HSE gives the hafnium-oxygen pair (Hf_Zr–O_i) in monoclinic zirconium(IV) oxide [P21/c, No. 14] (charge +1, spin 1/2, about C1 symmetry, nucleus: Zr with 8 O at 2.07 to 2.58 Å, 2.58 Å from the atom with the most spin) (remark: this charge is never the stable one; the isotropic part is numerically unsure by about 3 MHz; the isotropic part lacks core polarization) an isotropic ⁹¹Zr hyperfine coupling a of 3.31 MHz.
rev-vdW-DF2 predicts that the reaction Ru(dmbd)(CO)3* → Ru(CH3C(CH2)C(CH2)CH2)(CO)3* + H* on Ru(10-15) precovered with 5.9 CO per nm² (1.69 nm² cell, dmbd: 2,3-dimethylbutadiene) (remark: this method missed its lab check on clean surfaces' barriers; the clean surface was searched harder than the layer) has an energy of the transition state less that on the clean surface, both relative to the gas of 0.40 eV.
LDA on r2SCAN+rVV10 geometries gives a shorted capacitor of wurtzite Al0.86B0.14N (0001) between N-ended MoN(0001) electrodes (8 cation planes thick, ordered alloy with zigzag chains of the rarer cation, NiAs-type MoN strained to fit the film, abrupt single-domain model) (remark: the same calculation in HSE06 missed its lab check; the electrode is strained by up to 6.4%; an electrode reconstructed; sensitive to spin) an electron barrier (interface that the polarization points away from) of 3.92 eV, an electron barrier (interface that the polarization points toward) of 2.55 eV, a hole barrier (interface that the polarization points away from) of 0.48 eV and a hole barrier (interface that the polarization points toward) of 1.84 eV.
RPBE//rev-vdW-DF2 predicts that the elementary step NH3* → NH2* + H* on NH-covered Mo(321) with 14.4 preadsorbed NH per nm² (cell cross-section 1.11 nm^2) (remark: the search may have missed a lower arrangement of the layer; any barrier to entering the layer is left out) has an energy of the transition state relative to the gas-phase reactant of 0.47 eV.
rev-vdW-DF2//r2SCAN+rVV10 predicts that the reaction 1/2 S2(g) → S(surface) on initially bare Ir(100), after adsorbing 13.6 S per nm² (1.18 nm² cell) (remark: r2SCAN+rVV10 missed its lab check; a rebuilt layer, which a real surface needn't reach) has a mean reaction energy (from zero up to this coverage) of -1.92 eV and a mean reaction energy (from 10.2 per nm² up to this coverage) of -0.36 eV.
r2SCAN molecular dynamics gives one impact of a neutral 50 eV Ar atom on fluorinated monoclinic HfO2(-111) surface with 18.3 F atoms per nm² (along the surface normal, aimed 0.1 Å off the outermost atom (F), line of flight 0.08 Å from F located 1.8 Å above the top and 0.69 Å from Hf at the top, substrate at 0 K, depths positive below the host's highest atom, negative above) (remark: one trajectory, not a mean) a gain in potential energy (at 63.2 fs) of 17.18 eV, a gain in potential energy (at 104.9 fs) of 20.33 eV, a gain in potential energy (at 145.1 fs) of 18.79 eV, a gain in potential energy (at 187.1 fs) of 18.32 eV, a gain in potential energy (at 229.1 fs) of 17.42 eV and a gain in potential energy (at 523.1 fs) of 12.75 eV.
HSE predicts that oxygen vacancy near the GeO2/Ge(001) interface (d = 2.7 Å from interface 1 into a-GeO2, local coordination 2 × Ge) (remark: one site in one model; one charge is only metastable; includes a wider rearrangement of the stack; the carrier is trapped on other atoms nearby; its rebonding leaves an atom further out short of a bond; a charge may be bound only by the small cell; this method missed its lab check) has a transition level above valence band of Ge (0/-1) of 1.10 eV, a transition level below conduction band of Ge (0/-1) of -0.44 eV, a transition level above valence band of amorphous GeO2 (0/-1) of 4.57 eV and a transition level below conduction band of amorphous GeO2 (0/-1) of 0.61 eV.
HSE06 on r2SCAN geometries gives substitutional Cl on the C site at the Si core of the basal 90° Shockley partial dislocation in SiC (carborundum) [P63mc, No. 186] (4H polytype, Burgers vector 1/3⟨1-100⟩, line along ⟨11-20⟩, glide plane (0001), core structure: glide set, with the single-period reconstruction, one defect per 12.3 Å of line) (remark: not checked against measurements; an electronic state is unsure) a transition level above the bulk valence band (0/-1, in the bulk) of 2.86 eV.
ωB97M-V/SMD//B3LYP-D4 gives the fifth transition state in the aqueous cleavage of the Si-N bond of Si(OSiH3)2(NH2)-NHSiH3 (a cluster model of silicon oxynitride) by HF with H3PO4 (3 further explicit waters, etchant at 1 mol/L, its parts already together, associative path; at this point: Si-O forms) a Si-N Wiberg bond order (bond to the leaving group) of 0.48, an intrinsic atomic orbital charge on the central Si of 1.88 e, an intrinsic atomic orbital charge on the leaving N of -0.92 e and a Si-O Wiberg bond order (forming bond) of 0.07.
r²SCAN gives an added W atom in a-TiO2 (defect charge +6, ensemble average over cells) (remark: a learned potential made the glass; a saddle is unconfirmed) a Bader charge of W (at the transition state of migration) of 3.06 e, a net spin moment (at the transition state of migration) of 0.0 μB, a distance from W to its nearest atom (at the transition state of migration) of 1.75 Å and a strain energy of the glass (at the transition state of migration) of 15.52 eV.
PBEsol on HSE06 geometries gives the nitrogen-yttrium pair (NO–YTi) in anatase titanium(IV) oxide (charge -1, spin 1/2, about C2v symmetry, nucleus: O with 3 Ti at 1.92 to 1.99 Å, 2.7 Å from the atom with the most spin, mean of 4 alike) (remark: this charge is never the stable one) an isotropic ¹⁷O hyperfine coupling a of -10.5 MHz, an axial ¹⁷O hyperfine coupling b (A∥ = a + 2b) of -8.15 MHz, a quadrupole coupling eQVzz/h of ¹⁷O of -0.80 MHz and a net spin on the atom (in its Voronoi cell) of 0.053 electrons.
binary-encounter-Bethe (BEB) theory on G0W0 levels//ωB97X-D3(BJ) gives gaseous Mg(NH2)(NEtMe) (name: amido(ethylmethylamido)magnesium) (remark: this method missed its lab check) a peak total electron-impact ionization cross section of 17.8 Å².
LAK on r2SCAN geometries gives an In atom (bonded to 6 O; 3.72 Å from the defect) at an O vacancy (charge 0; the missing O was bonded to 2 In and 1 Zn; nearest metals Zn at 1.7 Å, In at 2.1 Å, In at 2.5 Å, Zn at 2.7 Å and In at 3.0 Å) in amorphous In-Zn oxide (In:Zn = 5:1) (remark: such values missed their lab check, which had only other elements; a learned potential made the glass; it may ionize in a larger cell) a quadrupole coupling C_Q of ¹¹⁵In of 225 MHz.
rev-vdW-DF2//r2SCAN+rVV10 predicts that the ligand transfer O* + TaF5 → O-TaF4* + F*, which hands F to a top In atom (originally bonded to 5 O) on clean (111) surface of bixbyite In2O3 (1.78 nm^2 surface supercell) (remark: not checked against measurements; a higher saddle may lie on the way; the barrier may be largely the molecule's release from another site; the ligand ends on another atom) has an activation barrier (from the adsorbed state) of 0.93 eV, a transition-state energy (relative to the separated reactants) of -1.29 eV, a reverse barrier of 0.28 eV and an overall barrier (largest rise from any state to a later one) of 0.93 eV.
ωB97M-V//ωB97X-D3(BJ) gives the gas-phase dissociation WOCl4(thf)⁻ → WCl4(thf) + O⁻ (thf: tetrahydrofuran) (remark: not checked against measurements) a dissociation energy at 0 K of 7.61 eV.
rev-vdW-DF2 predicts that the band of the Si-O stretch of O bonded to Hf and Si (mixed with the symmetric Hf-O stretch of O bonded to Hf and Si; the higher in wavenumber of 2 such; one mode per cell) at the reacting site after the step Hf-O-H* + SiH3(NiPr2) → Hf-O-SiH3* + HNiPr2 (earlier: HfCl4 binds at O-H and loses Cl as HCl, then H2O replaces the grafted group's Cl with OH, releasing HCl (three times)) on (101) surface of α-cristobalite SiO2 with 4.9 Q³ silanols/nm² (supercell cross-section 1.6 nm²) (remark: the product may have lower forms) has a mean length of the stretching bonds of 1.637 Å.